Simulation summary

[PET-OMat-S (machine-learned potential)] B2 PdAl (#221), (110) facet, 4.4 Å thick: surface energy γ = 1.1 J m-2
[PBEsol] magnesium germanium nitride (MgGeN2) (#166), (11-20) facet, 5.9 Å thick: surface energy γ = 2.0 J m-2